Calculated properties

formula & space group & functional & average volume per atom [Å3/atom] \\
\hline
NiRb$_2$S$_4$V & Fddd, No. 70 & r²SCAN+rVV10 & 26 \\